At the r²SCAN level, cubic VMn2 (Fd-3m) shows a N(E) within ~0.2 eV of E_F of 1.564 states/eV per atom. At the HISS level, Rh2Co3PtAl2 (Pmmm) shows a N(E) within ~0.2 eV of E_F of 0.242 states/eV per atom, a degree of spin polarisation around E_F of -24.64 % and a largest atomic spin magnetic moment of 2.190 μ_B.